{"formula": "a-SiO₂ surface at a coverage of 4.1 OH/nm²", "case": "band of the Si-O stretch of OH bonded to Si (mixed with the motion of the slab's own bonds; 2 modes per cell) at the reacting site after the step O-H* + Si(nPr)(OMe)3 → O-Si(nPr)(OMe)2* + MeOH, 1.5 nm² cell", "xc": "rev-vdW-DF2", "remark": "not checked against measurements; one small patch, and a learned potential made the glass; the product may have lower forms; less sure, as it couples to atoms that were held", "out-of-plane IR intensity per cell [km/mol]": 87}
{"formula": "H-covered Si(001)-2×1", "case": "band of the rock of SiH2 bonded to two Si (the higher in wavenumber of 2 such; one mode per cell) at the reacting site before the step H* + H* → H2(g) (with both atoms from the first of two neighbouring top atoms that aren't dimerised (SiH-H and SiH-H); each site atom also has an outer H), 2.4 nm² cell", "xc": "PBEsol", "remark": "not checked against measurements; less sure, as it couples to atoms that were held", "out-of-plane IR intensity per cell [km/mol]": 0.1}